Relaxed structures from a DFT study of a Ge dangling bond (backed by three Ge) near the interface of GeO2 on Ge(110)

They can include metastable forms and reference structures, such as a clean host or a free molecule. Learned potentials proposed many of the starting structures, and made any amorphous part.

A periodic cell (Ge127H3O71, charge -1), relaxed in r2SCAN:
201
Lattice="11.3532 0 0 0 12.0419 0 -0.2367 0.3268 27.2834" pbc="T T T"
Ge 2.776 2.108 0.687
Ge 8.465 6.124 0.726
Ge 1.336 0.135 0.85
Ge 2.618 6.169 0.757
Ge 2.655 10.076 0.795
Ge 8.393 10.118 0.782
Ge 7.078 0.123 0.906
Ge 8.649 1.954 0.939
Ge 7.244 3.982 0.871
Ge 1.322 4.075 0.883
Ge 1.184 8.136 1.026
Ge 7.053 8.109 1.025
Ge 4.247 2.119 2.704
Ge 4.23 6.103 2.713
Ge 5.584 0.07 2.825
Ge 5.712 4.099 2.815
Ge 9.868 6.104 2.809
Ge 4.162 10.1 2.804
Ge 9.811 10.141 2.82
Ge -0.011 0.044 2.907
Ge 9.991 2.085 2.943
Ge -0.016 4.125 2.932
Ge 5.627 8.113 2.981
Ge 11.222 8.139 3.031
Ge 7.014 0.086 4.836
Ge 2.815 2.1 4.755
Ge 2.835 6.103 4.792
Ge 8.462 6.101 4.849
Ge 1.413 0.067 4.883
Ge 8.46 2.088 4.86
Ge 1.411 4.112 4.898
Ge 7.042 4.101 4.873
Ge 1.387 8.099 4.932
Ge 2.809 10.101 4.857
Ge 8.445 10.138 4.855
Ge 7.046 8.112 4.964
Ge 5.623 0.095 6.849
Ge 4.2 2.097 6.807
Ge 4.224 6.111 6.843
Ge 9.886 10.12 6.85
Ge -0.04 0.087 6.869
Ge 9.893 2.094 6.858
Ge -0.036 4.105 6.884
Ge 5.633 4.099 6.873
Ge 9.887 6.103 6.872
Ge -0.046 8.108 6.912
Ge 4.223 10.11 6.864
Ge 5.645 8.11 6.967
Ge 2.773 2.094 8.822
Ge 7.07 12.129 8.829
Ge 8.487 2.098 8.864
Ge 1.37 4.116 8.896
Ge 7.062 4.1 8.873
Ge 2.798 6.114 8.856
Ge 8.489 6.106 8.912
Ge 1.363 8.101 8.911
Ge 2.781 10.114 8.854
Ge 8.481 10.114 8.873
Ge 1.359 12.124 8.883
Ge 7.065 8.102 8.971
Ge 4.212 2.082 10.811
Ge 5.614 4.098 10.85
Ge 4.243 10.1 10.819
Ge 5.639 12.117 10.808
Ge 9.911 2.122 10.864
Ge -0.044 4.134 10.911
Ge 4.205 6.106 10.883
Ge -0.029 8.125 10.933
Ge 9.877 10.099 10.889
Ge -0.061 12.113 10.893
Ge 9.858 6.126 10.974
Ge 5.647 8.102 10.998
Ge 7.189 12.092 12.697
Ge 2.759 2.055 12.791
Ge 8.454 2.123 12.824
Ge 2.899 10.141 12.836
Ge 1.364 4.079 12.924
Ge 6.947 4.099 12.897
Ge 2.777 6.118 12.894
Ge 1.416 8.155 12.932
Ge 1.383 12.064 12.875
Ge 8.375 6.114 12.997
Ge 8.59 10.084 12.977
Ge 7.02 8.18 13.082
Ge 5.867 0.267 14.687
Ge 9.909 1.888 14.773
Ge 4.183 2.028 14.771
Ge 4.364 10.375 14.835
Ge 11.216 11.833 14.805
Ge 11.171 4.003 14.863
Ge 5.43 4.143 14.879
Ge 9.949 6.123 14.903
Ge 4.143 6.249 14.95
Ge -0.124 8.223 14.857
Ge 5.532 8.261 15.182
Ge 9.577 10.038 15.272
O 6.974 0.435 16.117
O 3.077 1.627 16.12
O 6.736 4.009 16.091
O 3.121 10.687 16.059
O 0.823 4.085 16.345
O 3.009 6.214 16.331
O 0.798 8.152 16.401
O 0.748 11.937 16.364
O 9.104 6.321 16.485
Ge 8.476 1.243 16.644
Ge 2.438 12.149 16.719
O 6.125 8.158 16.879
H 6.322 11.462 17.217
Ge 2.031 7.315 17.266
O 5.618 10.909 17.623
O 11.156 1.925 17.773
Ge 6.933 3.719 17.796
O 9.195 12.085 17.768
O 8.072 2.423 17.895
Ge 0.256 3.587 17.916
Ge 9.169 5.818 18.148
O 2.963 8.556 18.061
Ge 6.107 9.35 18.191
O 2.72 0.221 18.434
O 10.298 4.554 18.52
O 7.582 5.157 18.541
O 1.323 6.356 18.549
O 5.462 3.186 18.585
Ge 10.409 0.732 18.818
O 7.726 9.304 18.865
O 1.582 3.609 19.042
O 9.493 7.132 19.269
O 0.125 11.526 19.413
O 3.862 5.296 19.454
Ge 2.116 5.176 19.572
O 5.099 9.093 19.602
Ge 3.385 8.889 19.721
Ge 1.819 11.71 19.815
Ge 4.817 3.943 20.017
Ge 8.267 8.125 20.022
O 9.895 1.676 20.189
O 2.444 10.193 20.394
O 6.921 7.101 20.455
O 3.165 7.631 20.906
O 3.689 3.056 20.99
O 6.178 4.347 21.026
O 1.949 0.823 21.118
O 1.537 5.406 21.2
O 7.536 0.683 21.32
O 8.781 8.948 21.491
O 4.682 0.475 21.648
Ge 9.004 1.567 21.656
Ge 6.686 5.882 21.65
Ge 3.343 1.576 21.832
Ge 1.989 6.906 21.955
O 8.65 3.191 22.119
O 0.55 7.876 22.163
O 6.28 10.369 22.221
Ge 6.239 12.121 22.318
O 5.335 6.481 22.6
O 8.081 5.721 22.707
Ge 7.717 9.519 22.773
O 10.024 0.961 22.934
O 0.002 10.511 22.988
O 2.873 1.884 23.49
Ge 8.618 4.243 23.488
O 2.678 6.467 23.503
Ge 0.235 8.888 23.541
O 8.542 10.737 23.689
Ge 10.108 11.481 23.744
O 6.399 0.758 23.927
O 7.215 8.257 23.851
Ge 5.734 7.354 24.044
O 10.199 4.508 24.183
O 4.567 3.887 24.348
O 10.133 8.359 24.4
O 4.433 8.418 24.564
O 7.445 3.749 24.695
O 1.562 8.734 24.703
Ge 3.062 3.078 24.754
O 1.76 4.258 24.82
Ge 2.038 7.047 25.008
H 3.991 12.278 24.973
O 0.203 2.138 25.165
Ge 0.076 3.894 25.26
Ge 5.938 4.458 25.26
O 6.095 6.193 25.289
Ge 5.459 12.195 25.295
O 10.513 11.625 25.426
O 0.441 6.371 25.469
O 5.988 10.529 25.589
Ge 10.438 7.445 25.868
Ge 4.755 9.363 26.015
O 3.234 2.286 26.312
Ge 10.865 1.037 26.356
O 9.065 6.533 26.409
O 3.082 6.747 26.372
O 3.371 10.277 26.561
O 5.928 0.999 26.744
O 9.331 1.823 26.753
H 9.024 10.406 26.816
O 5.715 4.059 26.936
O 11.107 4.232 26.961
O 10.927 8.537 27.143
O 5.396 8.295 27.214

A periodic cell (Ge127H3O71, charge +1), relaxed in r2SCAN:
201
Lattice="11.3532 0 0 0 12.0419 0 -0.2367 0.3268 27.2834" pbc="T T T"
Ge 2.762 2.118 0.688
Ge 8.454 6.135 0.719
Ge 1.326 0.144 0.841
Ge 2.606 6.18 0.763
Ge 2.644 10.086 0.791
Ge 8.388 10.133 0.78
Ge 7.074 0.136 0.9
Ge 8.642 1.966 0.939
Ge 7.24 3.992 0.86
Ge 1.312 4.085 0.878
Ge 1.174 8.148 1.026
Ge 7.05 8.123 1.021
Ge 4.243 2.132 2.697
Ge 4.227 6.119 2.708
Ge 5.575 0.082 2.816
Ge 5.705 4.113 2.803
Ge 9.862 6.117 2.804
Ge 4.157 10.113 2.798
Ge 9.807 10.153 2.819
Ge -0.018 0.056 2.899
Ge 9.989 2.099 2.939
Ge -0.024 4.139 2.927
Ge 5.623 8.128 2.978
Ge 11.214 8.152 3.031
Ge 2.81 2.116 4.745
Ge 7.009 0.102 4.821
Ge 8.454 2.103 4.85
Ge 2.831 6.118 4.785
Ge 8.456 6.115 4.843
Ge 8.434 10.153 4.849
Ge 1.413 0.082 4.87
Ge 1.408 4.128 4.888
Ge 7.038 4.116 4.86
Ge 1.385 8.114 4.924
Ge 2.805 10.113 4.851
Ge 7.043 8.125 4.96
Ge 5.614 0.111 6.828
Ge 4.198 2.114 6.793
Ge 9.888 2.112 6.845
Ge 4.223 6.127 6.833
Ge 9.892 10.134 6.834
Ge -0.043 0.103 6.854
Ge -0.039 4.12 6.874
Ge 5.629 4.114 6.861
Ge 9.885 6.117 6.862
Ge -0.049 8.119 6.902
Ge 4.224 10.124 6.854
Ge 5.641 8.123 6.962
Ge 7.062 0.106 8.801
Ge 2.775 2.115 8.809
Ge 2.801 6.124 8.848
Ge 2.785 10.125 8.847
Ge 8.466 10.129 8.848
Ge 8.482 2.112 8.851
Ge 1.369 4.132 8.884
Ge 7.057 4.121 8.862
Ge 8.49 6.119 8.902
Ge 1.368 8.117 8.893
Ge 1.371 12.139 8.855
Ge 7.06 8.111 8.969
Ge 4.216 2.112 10.792
Ge 9.914 2.143 10.845
Ge 5.625 4.117 10.849
Ge 4.235 10.117 10.821
Ge 9.922 10.117 10.827
Ge 5.626 12.137 10.773
Ge -0.03 4.143 10.907
Ge 4.196 6.124 10.88
Ge -0.029 8.114 10.916
Ge -0.046 12.145 10.871
Ge 9.859 6.124 10.965
Ge 5.64 8.114 10.997
Ge 7.145 12.155 12.675
Ge 2.815 2.1 12.803
Ge 8.473 2.137 12.809
Ge 8.456 10.079 12.841
Ge 1.452 12.108 12.808
Ge 1.366 4.093 12.928
Ge 6.946 4.103 12.905
Ge 2.794 6.112 12.913
Ge 1.44 8.184 12.889
Ge 2.927 10.156 12.873
Ge 8.381 6.115 12.985
Ge 6.968 8.131 13.116
Ge 10.072 10.069 14.621
Ge 5.878 0.242 14.698
Ge 4.21 2.025 14.81
Ge 9.843 1.981 14.827
Ge -0.008 12.097 14.795
Ge 11.217 4.011 14.901
Ge 5.468 4.126 14.914
Ge -0.03 8.01 14.895
Ge 4.38 10.358 14.882
Ge 9.867 6.052 14.956
Ge 4.14 6.221 14.983
Ge 5.514 8.232 15.236
O 7.088 0.289 16.043
O 3.095 1.615 16.14
O 6.777 3.947 16.112
O 3.138 10.672 16.099
O 2.982 6.172 16.333
O 0.864 4.045 16.372
O 0.848 8.14 16.424
O 0.792 11.941 16.366
O 9.057 6.365 16.516
Ge 8.477 1.205 16.683
Ge 2.484 12.14 16.772
O 6.132 8.114 16.91
H 6.38 11.382 17.201
Ge 2.053 7.266 17.326
O 5.644 10.854 17.574
O 9.256 12.02 17.713
O 11.132 1.899 17.754
Ge 6.911 3.668 17.836
Ge 0.248 3.554 17.937
O 7.981 2.308 17.953
O 2.994 8.506 18.089
Ge 9.131 5.804 18.175
Ge 6.116 9.316 18.224
O 10.234 4.497 18.432
O 2.748 12.253 18.478
O 5.414 3.179 18.587
O 7.558 5.115 18.554
O 1.29 6.301 18.56
Ge 10.428 0.687 18.819
O 7.744 9.274 18.863
O 1.525 3.577 19.106
O 9.49 7.101 19.293
O 3.82 5.269 19.449
O 0.157 11.489 19.389
Ge 2.082 5.143 19.625
O 5.105 9.101 19.63
Ge 3.395 8.863 19.758
Ge 1.833 11.69 19.857
Ge 4.786 3.931 20.035
Ge 8.268 8.108 20.051
O 9.877 1.627 20.166
O 6.914 7.08 20.433
O 2.449 10.165 20.415
O 3.158 7.583 20.904
O 3.649 3.05 21
O 6.156 4.343 21.024
O 1.937 0.807 21.148
O 1.503 5.4 21.242
O 7.518 0.702 21.32
O 8.775 8.941 21.506
O 4.673 0.479 21.649
Ge 8.998 1.566 21.653
Ge 6.67 5.879 21.652
Ge 3.332 1.571 21.862
Ge 1.978 6.903 21.986
O 8.688 3.208 22.082
O 0.558 7.897 22.17
O 6.28 10.373 22.217
Ge 6.231 12.125 22.324
O 5.328 6.496 22.598
O 8.076 5.723 22.688
Ge 7.71 9.524 22.79
O 10.023 0.967 22.926
O 0.001 10.522 22.992
O 2.857 1.882 23.513
Ge 8.623 4.245 23.468
O 2.681 6.471 23.525
Ge 0.236 8.903 23.554
O 8.537 10.751 23.688
Ge 10.104 11.491 23.745
O 6.39 0.762 23.932
O 7.212 8.26 23.863
Ge 5.731 7.356 24.052
O 10.193 4.527 24.181
O 4.561 3.886 24.343
O 10.132 8.371 24.406
O 4.429 8.419 24.573
O 7.439 3.739 24.66
O 1.561 8.745 24.717
Ge 3.056 3.087 24.765
O 1.755 4.267 24.834
Ge 2.036 7.06 25.025
H 3.981 12.28 24.981
O 0.191 2.149 25.161
Ge 5.941 4.45 25.244
Ge 0.067 3.905 25.259
O 6.096 6.187 25.287
Ge 5.45 12.2 25.299
O 10.498 11.635 25.43
O 0.44 6.382 25.486
O 5.985 10.535 25.598
Ge 10.432 7.455 25.872
Ge 4.75 9.369 26.019
O 3.234 2.3 26.326
Ge 10.853 1.051 26.351
O 9.06 6.541 26.412
O 3.081 6.761 26.39
O 3.367 10.285 26.568
O 5.92 1.008 26.747
O 9.323 1.837 26.758
H 9.04 10.425 26.829
O 5.724 4.051 26.923
O 11.096 4.238 26.963
O 5.387 8.305 27.226
O 10.911 8.544 27.156

A periodic cell (Ge127H3O71, net moment 1 μB), relaxed in r2SCAN:
201
Lattice="11.3532 0 0 0 12.0419 0 -0.2367 0.3268 27.2834" pbc="T T T"
Ge 2.771 2.112 0.686
Ge 8.462 6.128 0.721
Ge 1.333 0.138 0.843
Ge 2.614 6.174 0.758
Ge 2.652 10.08 0.792
Ge 8.394 10.124 0.779
Ge 7.079 0.128 0.902
Ge 8.648 1.959 0.938
Ge 7.244 3.986 0.863
Ge 1.319 4.08 0.878
Ge 1.181 8.141 1.025
Ge 7.055 8.114 1.021
Ge 4.247 2.125 2.698
Ge 4.231 6.11 2.708
Ge 5.582 0.075 2.819
Ge 5.711 4.105 2.806
Ge 9.867 6.11 2.805
Ge 4.163 10.106 2.799
Ge 9.812 10.146 2.819
Ge -0.012 0.05 2.901
Ge 9.993 2.091 2.939
Ge -0.017 4.131 2.928
Ge 5.627 8.121 2.977
Ge 11.22 8.145 3.03
Ge 2.815 2.108 4.748
Ge 7.014 0.094 4.827
Ge 2.836 6.11 4.786
Ge 8.461 6.109 4.844
Ge 1.416 0.074 4.875
Ge 8.459 2.096 4.853
Ge 1.413 4.12 4.891
Ge 7.042 4.108 4.864
Ge 1.389 8.106 4.926
Ge 2.81 10.107 4.852
Ge 8.442 10.146 4.85
Ge 7.047 8.119 4.96
Ge 5.622 0.103 6.837
Ge 4.202 2.106 6.799
Ge 9.894 2.103 6.848
Ge 4.226 6.12 6.836
Ge 9.891 10.127 6.839
Ge -0.039 0.096 6.859
Ge -0.036 4.113 6.876
Ge 5.633 4.108 6.864
Ge 9.889 6.111 6.863
Ge -0.045 8.115 6.905
Ge 4.226 10.118 6.858
Ge 5.646 8.117 6.962
Ge 2.775 2.107 8.813
Ge 2.8 6.122 8.848
Ge 2.784 10.122 8.848
Ge 7.071 12.139 8.813
Ge 8.489 2.107 8.853
Ge 1.371 4.126 8.887
Ge 7.066 4.111 8.862
Ge 8.493 6.114 8.903
Ge 1.367 8.111 8.901
Ge 8.479 10.123 8.858
Ge 1.366 12.133 8.868
Ge 7.067 8.108 8.966
Ge 4.217 2.102 10.796
Ge 5.626 4.11 10.842
Ge 4.241 10.11 10.816
Ge 5.631 12.132 10.783
Ge 9.915 2.135 10.851
Ge -0.034 4.142 10.907
Ge 4.207 6.112 10.873
Ge -0.025 8.122 10.926
Ge 9.901 10.11 10.861
Ge -0.053 12.133 10.88
Ge 9.862 6.128 10.966
Ge 5.644 8.11 10.99
Ge 7.159 12.133 12.68
Ge 2.795 2.083 12.793
Ge 8.463 2.136 12.81
Ge 1.427 12.093 12.833
Ge 1.371 4.089 12.923
Ge 6.949 4.105 12.895
Ge 2.8 6.112 12.899
Ge 1.445 8.162 12.904
Ge 8.499 10.086 12.885
Ge 2.915 10.151 12.851
Ge 8.377 6.119 12.985
Ge 6.985 8.154 13.095
Ge 5.87 0.258 14.687
Ge 4.203 2.034 14.788
Ge 9.872 1.951 14.797
Ge -0.053 12.008 14.787
Ge 11.198 4.015 14.879
Ge 5.459 4.138 14.894
Ge 9.902 6.087 14.926
Ge -0.055 8.091 14.862
Ge 9.855 10.067 14.914
Ge 4.37 10.373 14.855
Ge 4.15 6.234 14.968
Ge 5.52 8.253 15.208
O 7.042 0.345 16.069
O 3.098 1.636 16.133
O 6.764 3.959 16.098
O 3.135 10.69 16.082
O 3 6.186 16.33
O 0.842 4.071 16.359
O 0.824 8.133 16.411
O 0.781 11.963 16.36
O 9.073 6.344 16.496
Ge 8.479 1.222 16.657
Ge 2.472 12.159 16.746
O 6.143 8.155 16.887
H 6.351 11.429 17.204
Ge 2.045 7.281 17.295
O 5.634 10.898 17.613
O 9.235 12.043 17.722
O 11.132 1.917 17.757
Ge 6.922 3.684 17.815
O 8.021 2.351 17.929
Ge 0.248 3.573 17.926
O 2.981 8.525 18.07
Ge 9.145 5.811 18.158
Ge 6.114 9.344 18.208
O 2.739 0.227 18.458
O 10.264 4.529 18.479
O 7.567 5.131 18.542
O 5.436 3.179 18.584
O 1.308 6.324 18.555
Ge 10.419 0.704 18.809
O 7.736 9.295 18.867
O 1.549 3.588 19.075
O 9.488 7.117 19.275
O 0.146 11.505 19.389
O 3.84 5.277 19.45
Ge 2.098 5.154 19.6
O 5.103 9.095 19.613
Ge 3.391 8.873 19.735
Ge 1.829 11.7 19.832
Ge 4.801 3.933 20.025
Ge 8.266 8.117 20.035
O 9.883 1.639 20.171
O 6.917 7.088 20.438
O 2.447 10.177 20.396
O 3.161 7.605 20.901
O 3.669 3.048 20.993
O 6.167 4.343 21.022
O 1.942 0.81 21.134
O 1.521 5.401 21.222
O 7.524 0.693 21.319
O 8.779 8.94 21.499
O 4.675 0.471 21.649
Ge 9.001 1.563 21.65
Ge 6.678 5.879 21.647
Ge 3.337 1.57 21.847
Ge 1.985 6.904 21.968
O 8.677 3.199 22.091
O 0.556 7.886 22.164
O 6.282 10.368 22.217
Ge 6.234 12.12 22.32
O 5.333 6.488 22.595
O 8.08 5.72 22.692
Ge 7.715 9.519 22.782
O 10.023 0.962 22.927
O 0.003 10.516 22.988
O 2.864 1.881 23.501
Ge 8.623 4.242 23.471
O 2.682 6.469 23.512
Ge 0.237 8.895 23.546
O 8.541 10.742 23.687
Ge 10.107 11.485 23.743
O 6.394 0.758 23.928
O 7.215 8.256 23.858
Ge 5.734 7.352 24.046
O 10.197 4.517 24.179
O 4.565 3.884 24.342
O 10.134 8.365 24.402
O 4.433 8.416 24.567
O 7.443 3.74 24.669
O 1.564 8.739 24.707
Ge 3.06 3.081 24.758
O 1.759 4.261 24.823
Ge 2.039 7.053 25.015
H 3.987 12.277 24.978
O 0.198 2.142 25.16
Ge 5.942 4.45 25.247
Ge 0.073 3.898 25.256
O 6.098 6.186 25.284
Ge 5.455 12.195 25.297
O 10.505 11.63 25.426
O 0.443 6.376 25.474
O 5.988 10.53 25.592
Ge 10.437 7.449 25.869
Ge 4.755 9.364 26.015
O 3.236 2.293 26.318
Ge 10.86 1.044 26.352
O 9.065 6.536 26.408
O 3.084 6.753 26.379
O 3.371 10.277 26.563
O 5.926 1.001 26.745
O 9.329 1.831 26.754
H 9.036 10.414 26.821
O 5.724 4.05 26.925
O 11.104 4.234 26.959
O 10.922 8.54 27.148
O 5.396 8.297 27.217

A periodic cell (Ge127H3O71, charge +1), relaxed in HSE06:
201
Lattice="11.3532 0 0 0 12.0419 0 -0.2367 0.3268 27.2834" pbc="T T T"
Ge 2.76 2.115 0.699
Ge 8.468 6.139 0.745
Ge 1.325 0.14 0.843
Ge 2.608 6.178 0.771
Ge 2.651 10.085 0.806
Ge 8.391 10.127 0.801
Ge 7.079 0.132 0.921
Ge 7.254 3.995 0.872
Ge 1.313 4.084 0.884
Ge 8.645 1.965 0.968
Ge 1.183 8.149 1.044
Ge 7.052 8.117 1.041
Ge 4.242 2.132 2.705
Ge 4.225 6.116 2.716
Ge 5.576 0.083 2.831
Ge 5.704 4.114 2.804
Ge 9.868 6.117 2.823
Ge 4.159 10.114 2.811
Ge 9.809 10.153 2.835
Ge -0.014 0.053 2.906
Ge -0.022 4.138 2.935
Ge 9.995 2.096 2.962
Ge 5.618 8.127 2.99
Ge 11.215 8.153 3.044
Ge 7.009 0.103 4.832
Ge 2.81 2.116 4.75
Ge 2.831 6.117 4.791
Ge 1.415 0.081 4.876
Ge 8.452 2.103 4.862
Ge 1.41 4.127 4.895
Ge 7.036 4.115 4.863
Ge 8.452 6.115 4.85
Ge 1.389 8.113 4.933
Ge 2.805 10.114 4.86
Ge 8.433 10.153 4.859
Ge 7.042 8.125 4.968
Ge 5.613 0.112 6.834
Ge 4.197 2.115 6.797
Ge 4.223 6.126 6.835
Ge 9.891 10.134 6.84
Ge -0.046 0.104 6.854
Ge 9.888 2.112 6.852
Ge -0.041 4.12 6.876
Ge 5.627 4.114 6.862
Ge 9.884 6.116 6.863
Ge -0.052 8.119 6.904
Ge 4.224 10.124 6.86
Ge 5.639 8.123 6.967
Ge 7.061 0.109 8.804
Ge 2.771 2.117 8.808
Ge 2.799 6.126 8.847
Ge 2.78 10.127 8.846
Ge 8.46 10.13 8.846
Ge 8.479 2.116 8.852
Ge 1.368 4.134 8.883
Ge 7.056 4.122 8.86
Ge 8.487 6.12 8.899
Ge 1.367 8.116 8.891
Ge 1.368 12.14 8.854
Ge 7.059 8.111 8.97
Ge 4.215 2.116 10.788
Ge 9.91 2.148 10.841
Ge 5.623 4.12 10.845
Ge 4.233 10.117 10.817
Ge 9.919 10.116 10.823
Ge 5.618 12.139 10.768
Ge -0.033 4.146 10.903
Ge 4.194 6.123 10.877
Ge -0.034 8.115 10.906
Ge -0.056 12.15 10.859
Ge 9.856 6.125 10.958
Ge 5.637 8.115 10.992
Ge 7.141 12.163 12.664
Ge 2.814 2.104 12.796
Ge 8.468 2.145 12.801
Ge 8.439 10.083 12.818
Ge 1.444 12.115 12.789
Ge 1.363 4.094 12.923
Ge 6.94 4.106 12.902
Ge 2.789 6.115 12.907
Ge 1.433 8.183 12.877
Ge 2.913 10.163 12.86
Ge 8.377 6.114 12.972
Ge 6.965 8.129 13.108
Ge 10.121 10.073 14.544
Ge 5.876 0.239 14.687
Ge 4.212 2.026 14.798
Ge 9.824 1.986 14.825
Ge 0.004 12.129 14.783
Ge 11.215 4.007 14.896
Ge 5.457 4.132 14.906
Ge 9.853 6.042 14.946
Ge -0.03 7.991 14.885
Ge 4.365 10.365 14.861
Ge 4.135 6.228 14.976
Ge 5.509 8.244 15.212
O 7.091 0.266 16.022
O 3.118 1.613 16.135
O 6.738 3.949 16.121
O 3.159 10.686 16.104
O 2.988 6.199 16.328
O 0.815 11.962 16.337
O 0.852 4.025 16.366
O 0.832 8.117 16.413
O 9.044 6.341 16.5
Ge 8.464 1.186 16.676
Ge 2.497 12.149 16.767
O 6.142 8.163 16.873
H 6.372 11.394 17.194
Ge 2.04 7.264 17.325
O 5.653 10.883 17.613
O 9.263 12.013 17.694
O 11.109 1.899 17.754
Ge 6.892 3.654 17.833
O 7.948 2.288 17.927
Ge 0.239 3.546 17.931
O 2.949 8.512 18.098
Ge 9.121 5.793 18.158
Ge 6.117 9.33 18.211
O 10.235 4.502 18.405
O 2.733 0.225 18.471
O 7.563 5.09 18.538
O 1.291 6.285 18.546
O 5.409 3.179 18.604
Ge 10.423 0.674 18.809
O 7.739 9.267 18.848
O 1.499 3.579 19.11
O 9.481 7.1 19.256
O 0.166 11.498 19.382
O 3.797 5.247 19.465
Ge 2.064 5.138 19.628
O 5.096 9.067 19.596
Ge 3.39 8.86 19.752
Ge 1.838 11.696 19.854
Ge 4.775 3.924 20.048
Ge 8.272 8.104 20.027
O 9.846 1.593 20.149
O 6.936 7.062 20.412
O 2.472 10.181 20.399
O 3.134 7.591 20.898
O 3.657 3.033 21.014
O 6.14 4.357 21.026
O 1.945 0.802 21.148
O 1.484 5.417 21.235
O 7.499 0.745 21.352
O 8.767 8.938 21.478
Ge 9 1.569 21.649
Ge 6.673 5.885 21.642
O 4.668 0.477 21.678
Ge 3.329 1.563 21.876
Ge 1.968 6.908 21.986
O 8.741 3.217 22.072
O 0.565 7.914 22.186
O 6.3 10.384 22.197
Ge 6.227 12.127 22.336
O 5.348 6.523 22.587
O 8.079 5.717 22.668
Ge 7.72 9.527 22.764
O 10.03 0.951 22.901
O 0.025 10.532 23.035
O 2.874 1.881 23.526
Ge 8.636 4.252 23.45
O 2.665 6.476 23.523
Ge 0.251 8.909 23.574
O 8.557 10.744 23.654
Ge 10.109 11.496 23.747
O 7.218 8.271 23.837
O 6.376 0.73 23.951
Ge 5.752 7.36 24.047
O 10.189 4.522 24.196
O 4.559 3.893 24.368
O 10.156 8.375 24.427
O 7.434 3.735 24.609
O 4.456 8.409 24.59
O 1.576 8.735 24.723
Ge 3.061 3.088 24.774
O 1.749 4.25 24.822
Ge 2.037 7.053 25.031
H 3.978 12.268 25.023
O 0.176 2.146 25.17
Ge 5.96 4.447 25.234
Ge 0.069 3.897 25.256
O 6.123 6.178 25.258
Ge 5.451 12.183 25.326
O 10.453 11.655 25.436
O 0.445 6.39 25.493
O 5.979 10.524 25.628
Ge 10.448 7.463 25.89
Ge 4.756 9.352 26.038
O 3.226 2.319 26.338
Ge 10.844 1.052 26.359
O 3.07 6.752 26.398
O 9.081 6.563 26.451
O 3.375 10.257 26.593
O 5.927 0.986 26.769
O 9.34 1.85 26.802
O 5.773 4.055 26.911
H 9.047 10.419 26.852
O -0.234 4.24 26.956
O 5.403 8.295 27.238
O 10.941 8.551 27.16
